{"formula": "aluminum nitride (AlN)", "sg": "F-43m", "case": "substitutional As on the N site at the (111) intrinsic stacking fault, in the q = 0 charge state", "xc": "r2SCAN (VASP)", "remark": "not checked against measurements", "ΔE_seg (site adjacent to the fault plane, nearest position, negative = segregation favored) [eV]": 0.265, "E_seg at the most stable site near the fault, negative for binding [eV]": -0.057, "change in the fault energy per 1% of sites (of the N sites, estimated for a dilute random solution) [mJ/m²]": 2.3}
{"formula": "bare Ir(111)", "case": "C atom (bonded to 3 H and N; one of 4 alike) of intact adsorbed SiMe2(NMe2)2, coverage 0.98 per nm²", "xc": "r2SCAN ΔSCF on r2SCAN+rVV10 geometries", "remark": "not checked against measurements", "C 1s core-level shift relative to C bonded to 3 H and N in gas-phase SiMe2(NMe2)2 after adding the work function of the adsorbate-free surface [eV]": 0.09, "initial-state part of the C 1s shift (relative to C bonded to 3 H and N in gaseous SiMe2(NMe2)2, after adding the adsorbate-free surface's work function) [eV]": 2.46, "final-state (screening) part of the C 1s shift (relative to C bonded to 3 H and N in gaseous SiMe2(NMe2)2, after adding the adsorbate-free surface's work function) [eV]": -2.37}
{"formula": "MoO2Cl2(ads) → MoOCl2(ads) + O(ads) on Mo(110) at a NH precoverage of 7.1 nm⁻²", "case": "1.12 nm² surface supercell", "xc": "harmonic transition-state theory on r2SCAN+rVV10//rev-vdW-DF2", "remark": "the same calculation in rev-vdW-DF2 missed its lab check on clean surfaces' barriers; the layer rearranges into a higher form than its reference, and a lower one may exist; an adsorbed state may be short-lived; it may split as it lands; the layer has a lower arrangement that the search missed; the search may have missed a lower arrangement of the layer; may be too fast, as any rise to the separated fragments isn't counted", "log₁₀ of the forward rate constant k_f (s⁻¹) at 200 °C": 7.9, "log₁₀ of the forward rate constant k_f (s⁻¹) at 300 °C": 8.7, "log₁₀ of the forward rate constant k_f (s⁻¹) at 400 °C": 9.3}
{"formula": "gaseous HfCp(OH)3", "case": "name: (cyclopentadienyl)trihydroxohafnium", "xc": "ωB97M-V without VV10//ωB97X-D3(BJ)", "remark": "not checked against measurements", "mean static electronic polarizability ⟨α⟩ [Å3]": 15.0}
{"formula": "amorphous InGaZnO4 with 6.9 OH groups/nm²", "case": "surface O atom (bonded to Ga and 2 Zn; accepting an H bond from O; 2.9 Å below the adsorbate-free surface's top heavy atom) beside intact adsorbed SiMe2(NMe2)2, areal coverage of 0.86 per square nanometer", "xc": "r2SCAN on r2SCAN+rVV10 geometries", "remark": "one small patch, and a learned potential made the glass; the surface is metastable, as it has a lower form; a bond of the surface opens", "ground-state Bader charge of O [e]": -1.28, "final-state Bader charge of O, including the core-hole charge [e]": -0.79}
{"formula": "A-type lanthana", "case": "La monovacancy, μ_tot(q = -2) = 1 μB, μ_tot(q = -3) = 0 μB", "xc": "r²SCAN", "remark": "one charge is never the lowest (negative U); such energies were too low in their lab check", "vertical photoluminescence energy for electron capture at charge -2 [eV]": 2.65}
{"formula": "SiO2 model cluster Si(OH)2F-OSiH3 at the second intermediate of its silicon–oxygen bond cleavage by HF in aqueous medium", "case": "3 further explicit waters, etchant at 1 mol/L, associative path; at this point: adduct", "xc": "ωB97M-V/SMD//B3LYP-D4", "Wiberg bond index of the Si–O bond to the leaving group": 0.40, "q_IAO(central Si) [e]": 1.98, "q_IAO(leaving O) [e]": -0.86}
{"formula": "NbSi2", "sg": "P6222", "case": "jump of one host Si atom into a neighboring Si vacancy, 2.56 Å jump with fractional vector 0.32, 0.16, 0.33", "xc": "LAK + a wind-force scattering model", "remark": "the same calculation in r2SCAN missed its lab check; its sign is often wrong in transition metals", "electron-wind coefficient K = Z*_wind ρ for current along the jump (negative for a push along the electron flow) [micro-ohm cm]": -89}